Computed values

| Formula | Space group | System | Method | Remark | Surface energy [J/m2] |
|---|---|---|---|---|---|
| rhombohedral YNi4ZnSn2 intermetallic | R-3m, #166 | (11-20) surface, d_slab = 8.4 Å | HSE06 | doubtful: it includes the strain energy of another functional's geometry | 1.35 |